Computed values

Within DFT-r2SCAN, an ordered alloy with Mn substituting for 1 of 8 Ga atoms in gallium(III) arsenide (F-43m, no. 216) (F-43m Ga7MnAs8 cell, zero net charge, [111] tensile loading, transverse and shear stresses relaxed) is found to have a transverse strain (along [1-10], at 1% tensile strain) of -0.2 %, a transverse strain (along [1-10], at 2.5% tensile strain) of -0.6 %, a transverse strain (along [1-10], at 5% tensile strain) of -1.1 %, a transverse strain (along [1-10], at 7.5% tensile strain) of -1.5 %, a transverse strain (along [1-10], at 10% tensile strain) of -1.8 % and a transverse strain (along [1-10], at 12.5% tensile strain) of -2.1 %.